Computed values

* cubic Ba2RuTaO6 in Fm-3m, cubic: GGA-PBE volume 13.7 Å³ per atom
* beta′-NbRu: PET-MAD-S 1.6 (machine-learned potential) (remark: doubtful: it relaxed to a cell whose proportions differ from the given one's by over 8%) formation energy -0.25 eV per atom
* tetragonal Ba3HfSn2O9 in P4/mmm, tetragonal: GGA-PBEsol volume 14.1 Å³ per atom
* cubic SnHf3Ge4 in P-43m, cubic: r²SCAN formation energy 0.29 eV per atom